Within rev-vdW-DF2//r²SCAN+rVV10, the reaction O-H* + B2H6 → O-BH2* + BH3* + H2 (with further changes of bonds) on amorphous SiO₂ with 4.1 OH/nm² (supercell area of 1.45 nm²) (remark: not checked against measurements; one patch of a glass that a learned potential made; other bonds change too; the slab has a lower form) is found to have an E(adsorbed products) − E(separated reactants) of -0.12 eV, an overall reaction energy, separated reactants to separated products of 0.05 eV and an energy required to desorb the gaseous product of 0.17 eV. CCHCC on Mo(110) was studied in rev-vdW-DF2 (remark: this method missed its lab check), where its reaction energy of formation from gaseous CH₄ and gaseous H₂ equals 3.67 eV. gaseous [Be(NH2)2]2 was studied in PBE0-D3(BJ), where its shortest centre–ligand Be–N bond length equals 1.528 Å, its longest beryllium-nitrogen distance from centre to ligand equals 1.694 Å, its IAO atomic charge at the Be center equals 1.56 e, its net Bader charge on the Be center equals 1.71 e and its distance between the two central atoms equals 2.248 Å. Within r²SCAN, the N_O–Cuᵢ center in sapphire (Al₂O₃) (ground-state configuration in each charge state) (remark: not checked against measurements) is found to have an Ω_rel at q = 0 of 12.7 Å3, a dE_f/dε for biaxial strain in the (001) plane, tension positive, q = 0 of -225 meV/%, a strain derivative of the defect formation energy for uniaxial stress along [100] (tensile strain positive), charge state 0, minimum over defect orientations of -93 meV/% and a strain derivative of the defect formation energy for uniaxial stress along [100] (tensile strain positive), charge state 0, maximum over defect orientations of -72 meV/%. Within HISS, O vacancy close to the Al₀.₂₅Ga₀.₇₅N(0001)/Al₂O₃ interface (in a-Al₂O₃, 0.8 Å from interface 1 with the Ga face (0001) of Al₀.₂₅Ga₀.₇₅N, bonded to 2 Al and 1 Ga) (remark: one site in one model; a nearby site is lower; a lower state of another sort isn't counted; a lower structure may be missing; the same calculation in HSE06 missed its lab check) is found to have an effective electron correlation energy, U_eff, of the defect in charge state +1 of -0.07 eV. Within r²SCAN, a Zn atom (bonded to 4 O; to 5 O without the defect; 2.25 Å from the defect) at an O vacancy (charge 0; the missing O was bonded to 1 Ga and 3 Zn; nearest metals Zn at 1.7 Å, Ga at 1.8 Å, Zn at 2.2 Å, Zn at 3.3 Å and Zn at 3.5 Å) in amorphous InGaZnO4 of low density (5.53 g/cm³) (remark: not checked against measurements; a learned potential made the glass; with the core hole its sign may differ) is found to have a Zn 1s XPS binding energy shift (initial-state approximation) referenced to the mean of all Zn sites in the defect-free film of 0.49 eV and an initial-state Zn 1s core-level binding energy shift relative to the same atom in the defect-free structure of 0.35 eV. Within r²SCAN, oxygen vacancy near the a-Al₂O₃/a-SiO₂ interface (1.2 Å from interface 1 on the amorphous Al₂O₃ side) (remark: one site in one model; a metastable level in HSE06; a nearby site is lower; a lower state of another sort isn't counted; includes a wider rearrangement of the stack; a lower structure may be missing; the same calculation in HSE06 missed its lab check) is found to have a thermodynamic transition level ε(+2/+1) relative to the valence band maximum of amorphous Al₂O₃ of 3.00 eV. Within RPBE ΔSCF on r²SCAN+rVV10 geometries, an F atom (bonded to B; one of 2 alike) of intact adsorbed BF3 on Ir(111), with a quarter layer of O in fcc hollows (2×2) (coverage 0.98 per nm²) (remark: not checked against measurements; a bond of the surface opens) is found to have a chemical shift of the fluorine 1s binding energy relative to fluorine bonded to boron in BF₃ vapour, corrected by adding the work function of the adsorbate-free surface of -4.46 eV. Within ωB97X-D3(BJ), gaseous PH2(iPr) (name: isopropylphosphine) is found to have a P–H distance (center to ligand) of 1.420 Å, a P–C distance (center to ligand) of 1.857 Å, a θ_min(C–P–H) of 97 degrees, a widest C–P–H angle of 98 degrees and a H–P–H angle of 94 degrees. Within RPBE//rev-vdW-DF2, the bond scission of adsorbed CH₂CNC that gives CH₂C* and CN* on the Al-terminated (100) surface of RuAl is found to have a transition-state energy relative to the adsorbed reactant of 1.53 eV. Within rev-vdW-DF2, the band of the Al-N stretch of NH3 bonded to Al (mixed with the motion of the slab's own bonds; wag of NH2 bonded to Al; 4 modes per cell) on AlN(0001) with 0.75 ML NH₂ and 0.25 ML NH₃ on the top-layer Al atoms (simulation cell of 1.0 nm²) (remark: the slab has an unscreened polarization field) is found to have a mean internuclear distance r of the bonds taking part in the stretch of 1.943 Å. Te-substituted 4H-SiC (P63mc, 2.78% of C atoms replaced, dopant density 1.3×10²¹ cm⁻³) (periodic array of neutral dopants, site beside 4 Si (hexagonal), at the undoped r2SCAN lattice, site symmetry m, no spin-orbit coupling) was studied in HSE06 on r²SCAN geometries (remark: not checked against measurements; another form is close in energy, and other methods may prefer it; the valence band edge is ill-defined), where its calculated mean energy of the second-lowest impurity band in the gap (above the valence band edge) equals 2.13 eV, its calculated bottom of the second-lowest impurity band in the gap (above the valence band edge) equals 1.90 eV, its calculated top of the second-lowest impurity band in the gap (above the valence band edge) equals 2.33 eV, its filling of the second-lowest impurity band in the gap equals 100 %, its share on Te of the second-lowest impurity band in the gap equals 6 % and its share on Te's neighbors of the second-lowest impurity band in the gap equals 24 %. AlCl₃ on clean Cu(110) (molecular adsorbate, areal density 0.93 nm⁻²) was studied in r²SCAN+rVV10 (remark: this method missed its lab check), where its adsorption energy E_ads, with ½ E(Al₂Cl₆) as the adsorbate reference equals -1.82 eV. Within RPBE, adsorbed Sn cluster of size n = 4 on Ti(0001) (adsorbed without reacting with the surface) (remark: the same calculation in r2SCAN+rVV10 missed its lab check; the slab's magnetism may be an artefact) is found to have an energy of the heaped or upright form less the flat-lying form of 0.57 eV. Within r²SCAN, cubic SiC (3C, F-43m) with 3.7% of the silicon atoms replaced by phosphorus (1.8×10²¹ cm⁻³) (periodically repeated neutral dopants, lattice constants fixed at the undoped r2SCAN values, no SOC) (remark: not checked against measurements) is found to have a doped-to-undoped band velocity ratio at the Fermi surface, corrected for supercell band folding of 0.99, a spectral weight retained by the unfolded band at E_F of 98 %, a contribution of phosphorus orbitals to the band on the Fermi surface (FS) of 6.0 % and a contribution of the replaced host atom to the band at the Fermi surface before doping of 2.6 %. Within r²SCAN+rVV10, the reaction PH3(g) → PH2* + H* (dissociative adsorption) at two neighbouring top atoms (bare Si and bare Si) on Si(111) surface with all other surface sites capped by H (surface supercell of 1.15 nm²) is found to have a ΔZPE‡ (transition state minus adsorbed state) of -0.10 eV, a zero-point energy correction to the transition-state energy relative to the separated reactants of -0.02 eV, a zero-point correction to E_ads before reaction of 0.09 eV and a ΔE_ZPE of the product state, referenced to the separated reactants of 0.05 eV.